Calculated properties

| crystal | system | functional | remark | result |
|---|---|---|---|---|
| c-Si | substitutional N dopant adjacent to a substitutional Al dopant, charge -1, spin 1/2, about Cs symmetry, nucleus: Si with 4 Si at 2.35 to 2.36 Å, 3.75 Å from the atom with the most spin, mean of 2 alike | r2SCAN on HSE06 geometries | - | net spin on the atom (in its Voronoi cell) 0.035 electrons |
| isolated slab with 8 metal-atom layers built from bulk P42/nmc ZrO2 in the (100) orientation | indexed on a 3.6 × 3.6 × 5.2 Å cell, 1×2 cell, bare | r2SCAN+rVV10 | not checked against measurements; it may have no barrier to the lower form; only metastable | spacing between cation layers 7 and 8 (counted from the face with the higher vacuum level) 1.372 Å |